Computed values

crystal & space group & system & method & remark & result & observed \\
\hline
monoclinic Gd2CuMnO6 & P2_1/c & - & r2SCAN+U & the magnetic order is undecided & net moment 1.7 μB/atom & - \\
BaGa4Te7 & Pmn21 & - & r2SCAN+rVV10 & - & energy of formation -0.7 eV/atom & - \\
orthorhombic molybdenum trioxide & P2_12_12_1 & - & DFT (r2SCAN) & - & density 4.37 g/cm³; energy above competing phases -32 meV/atom; cohesive energy 5.61 eV/atom & MoO3 (Pnma): density 4.7 g/cm³ (given as relative density); MoO3 (orthorhombic, Pnma): cohesive energy 2136 kJ/mol, or 5.535 eV per atom (atomization energy at 0 K) \\
orthorhombic YTc2Si & Cmcm & spin-orbit: if heavy & linear response in r2SCAN & - & electron-phonon coupling λ 0.40 & - \\
trigonal BiSbTe4 & P3m1 & - & DFT (r2SCAN) & - & energy of formation -0.2 eV/atom & - \\
tetragonal SmNi2Si2(105) surface & I4/mmm & nonmagnetic calculation & DFT (PBEsol) & - & work function 3.8 eV & - \\
hexagonal NaTaW2Si6N12 & P6_3/mcm & - & DFT (r2SCAN) & - & density 6.11 g/cm³; energy above competing phases 9 meV/atom; cohesive energy 6.17 eV/atom & - \\
cubic Ca3Sc4O8 & P4_332 & - & DFT (r2SCAN) & - & bulk modulus 140 GPa & - \\
rhombohedral Co2Pd3 & R-3m & - & DFT (r2SCAN) & - & calculated band gap 0.0 eV & - \\
rhombohedral Na2Sn2Br3Cl3 & R3 & - & r2SCAN, of the electrons alone, at long wavelengths & - & birefringence 0.023; refractive index 1.904 & - \\
monoclinic LiCuFeSnS4 & Pc & - & r2SCAN with the gap of HSE06, with independent particles & - & film's extinction coefficient k at 193 nm 1.18; film's refractive index n at 193 nm 2.32 & - \\
rhombohedral gallium nitride & R3m & - & Boltzmann equation in r2SCAN & - & share of the lattice thermal conductivity that is tunnelling between modes at 300 K by the Boltzmann equation in r2SCAN 0.13 %; ratio of the best direction's lattice thermal conductivity to the worst's at 300 K by the Boltzmann equation in r2SCAN 1.04; lattice thermal conductivity in r2SCAN at 300 K in the worst direction 184.5 W/(m K); mean width of the phonons, as a share of their frequency, at 300 K by the Boltzmann equation in r2SCAN 0.16 %; mean lattice thermal conductivity at 300 K by the Boltzmann equation in r2SCAN 189.81 W/(m K) & GaN (phase not stated): thermal conductivity 2.3 W/(cm K) (single crystal, freestanding bulk, low dislocation density) \\
ScHfC2 & R-3m & - & DFT (r2SCAN) & - & root-mean-square Fermi velocity 6.43 10⁵ m/s; plasma frequency along a 6.34 eV; plasma frequency along b 6.34 eV; plasma frequency along c 6.03 eV & - \\
orthorhombic Sc3O4 & Cmmm & - & DFT (PBEsol) & - & shear modulus 98 GPa; Young's modulus 241 GPa & - \\
triclinic Lu4Sc9Si2S11 & P-1 & wavelength: 555, thickness: 200 & DFT (r2SCAN) & - & least plasma energy over polarisations 4.17 eV; ratio of the second-greatest to the greatest of the three principal plasma energies 0.96; width of the clear window above the lowest plasmon 0.00 eV; reflectance at 555 nm 21 %; plasmonic quality −ε1/ε2 at 555 nm 0.00; lightness L* 54 & - \\
orthorhombic LiRu7N & Cmc2_1 & - & DFT (r2SCAN) & - & depth of absorption at 30.4 nm by TDDFT 19.3 nm; depth of absorption at 58.4 nm by TDDFT 4.3 nm; reflectance at 30.4 nm by TDDFT 0.99 %; reflectance at 58.4 nm by TDDFT 26.0 % & - \\
YTiSbO6 & P312 & - & r2SCAN, of the electrons alone, at long wavelengths & - & birefringence 0.214; refractive index 2.072 & - \\
Rb2SnTe4 & P21/c & - & r2SCAN+rVV10 & - & energy of formation -0.7 eV/atom & - \\
hexagonal thorium monosulfide & P6_3/mmc & - & hybrid DFT (HSE06) & - & calculated band gap 0.0 eV & ThS (Fm-3m): band gap 0 eV (a metal, no gap) \\
tetragonal YZr2N3 & I4/mmm & - & DFT (r2SCAN) & - & shear modulus 147 GPa; Young's modulus 361 GPa & - \\
orthorhombic germanium selenide & Pbam & carriers: electrons & HSE06 with spin-orbit coupling where it matters, over all directions & - & mean electron mass 0.25 m_e & - \\
GaAlN2 & P3m1 & (10-13) surface & DFT (r2SCAN) & - & surface energy 2.7 J/m2 & - \\
orthorhombic Cs3YBi2 & Ibam & temperature: 300 & DFT (r2SCAN) & - & lattice thermal conductivity in its best direction at 300 K by the Boltzmann equation in r2SCAN 0.60 W/(m K); mean lattice thermal conductivity with one isotope of each element at 300 K by the Boltzmann equation in r2SCAN 0.41 W/(m K); share of the heat-carrying phonons' scattering that is by four-phonon collisions at 300 K by the Boltzmann equation in r2SCAN 13.6 %; free path beyond which half of the heat is carried at 300 K by the Boltzmann equation in r2SCAN 9.3 nm; lattice thermal conductivity along a at 300 K by the Boltzmann equation in r2SCAN 0.33 W/(m K); lattice thermal conductivity along b at 300 K by the Boltzmann equation in r2SCAN 0.29 W/(m K) & - \\
trigonal KHo2CuO4 & P-3m1 & - & DFT (r2SCAN) & 4f moments left out & net moment 0.0 μB/atom & - \\